r²SCAN predicts that OS2Tm2 (space group P21/c) (temperature: 600 K) has a median mean free path of heat-carrying phonons of 20 nm, a median heat-carrier speed of 2.2 km/s and a median heat-carrier lifetime of 7.9 ps. r²SCAN gives Se 3d core electrons in tetradymite-type Bi2SeTe2 (reference: 2H-NbSe2, in space group 194) a binding energy relative to the valence band maximum of 53.17 eV, a XPS chemical shift of 0.07 eV, an initial-state component of the XPS chemical shift of 0.06 eV and a core-level shift due to final-state effects of 0.01 eV.